Within PET-OMat-S (machine-learned potential), GaCu2CaSi (No. 107) is found to have an elastic constant C44 of 32.09 GPa, a Poisson's ratio (Hill average) of 0.314, a longitudinal speed of sound in a polycrystal of 4.867 km/s, a transverse speed of sound in a polycrystal of 2.532 km/s and an elastic Debye temperature of 326.8 K. Within PET-MAD-S 1.6 (machine-learned potential), BaScTe2F (P4/mmm) is found to have an elastic constant C44 of 26.42 GPa, a Poisson's ratio (Hill average) of 0.239, a longitudinal speed of sound in a polycrystal of 4.301 km/s, a transverse speed of sound in a polycrystal of 2.518 km/s and an elastic Debye temperature of 271.8 K. Within PET-OMat-S (machine-learned potential), TiHfSi (No. 129) is found to have an elastic constant C44 of 73.89 GPa and a Poisson's ratio (Hill average) of 0.313. Within SevenNet-0 (machine-learned potential), InAuTi4C2 (No. 187) is found to have an elastic constant C44 of 52.18 GPa, a Poisson's ratio (Hill average) of 0.307, a longitudinal speed of sound in a polycrystal of 5.174 km/s, a transverse speed of sound in a polycrystal of 2.728 km/s and an elastic Debye temperature of 369.5 K. Within MACE-MPA-0 (machine-learned potential), Ga3InP3Sb (No. 160) is found to have an elastic constant C44 of 18.43 GPa, a Poisson's ratio (Hill average) of 0.335, a Vickers hardness (empirical estimate) of 3.250 GPa, a longitudinal speed of sound in a polycrystal of 4.323 km/s, a transverse speed of sound in a polycrystal of 2.156 km/s and an elastic Debye temperature of 249.2 K. Pt5Al (P4/mmm) was studied in PET-OMAD-S (machine-learned potential), where its elastic constant C44 equals 64.96 GPa, its Poisson's ratio (Hill average) equals 0.385, its longitudinal speed of sound in a polycrystal equals 4.115 km/s, its transverse speed of sound in a polycrystal equals 1.780 km/s and its elastic Debye temperature equals 244.4 K. Within PET-OMat-S (machine-learned potential), NbTaVC3 (No. 164) is found to have an elastic constant C44 of 203.3 GPa, a Poisson's ratio (Hill average) of 0.243, a longitudinal speed of sound in a polycrystal of 7.499 km/s, a transverse speed of sound in a polycrystal of 4.367 km/s and an elastic Debye temperature of 656.7 K. Within PET-OMat-S (machine-learned potential), Bi2Pt2Pd (No. 166) is found to have an elastic constant C44 of 35.61 GPa, a Poisson's ratio (Hill average) of 0.402, a longitudinal speed of sound in a polycrystal of 3.153 km/s, a transverse speed of sound in a polycrystal of 1.274 km/s and an elastic Debye temperature of 153.5 K. Within SevenNet-l3i5 (machine-learned potential), RhNb2Ta3 (No. 123) is found to have an elastic constant C44 of 38.82 GPa, a Poisson's ratio (Hill average) of 0.414, a longitudinal speed of sound in a polycrystal of 4.467 km/s, a transverse speed of sound in a polycrystal of 1.711 km/s and an elastic Debye temperature of 222.1 K. Within SevenNet-l3i5 (machine-learned potential), Sr2BiSbO6 (R-3) is found to have an elastic constant C44 of 43.17 GPa, a highest zone-centre vibration of the computed cell of 657.6 cm⁻¹, a Poisson's ratio (Hill average) of 0.324, a longitudinal speed of sound in a polycrystal of 5.296 km/s, a transverse speed of sound in a polycrystal of 2.705 km/s and an elastic Debye temperature of 363.3 K. Within PET-OMAD-S (machine-learned potential), HfGeS (No. 129) is found to have an elastic constant C44 of 68.13 GPa, a Poisson's ratio (Hill average) of 0.260, a longitudinal speed of sound in a polycrystal of 5.003 km/s, a transverse speed of sound in a polycrystal of 2.848 km/s and an elastic Debye temperature of 367.2 K. Within PET-OMat-S (machine-learned potential), BeCd4SSe4 (R3m) is found to have an elastic constant C44 of 16.13 GPa, a Poisson's ratio (Hill average) of 0.348, a longitudinal speed of sound in a polycrystal of 3.747 km/s, a transverse speed of sound in a polycrystal of 1.808 km/s and an elastic Debye temperature of 202.8 K.